Simulation summary

Task: estimate the DFT (r2SCAN) result for BaC4O4 [I4/mcm].
Answer: low-frequency dielectric constant 7.3

Q: What does r²SCAN+rVV10 give for wurtzite magnesium telluride [P6₃mc, #186]?
A: The low-frequency dielectric constant is 7.2.
In experiments on it, the static permittivity is 6.1 (β, wurtzite).

Task: estimate the DFT (r2SCAN) result for YBiXe2F6 [Fm-3m].
Answer: low-frequency dielectric constant 15.3

Q: What does r²SCAN+rVV10 give for BiSeBr [Pnma]?
A: The low-frequency dielectric constant is 33.3.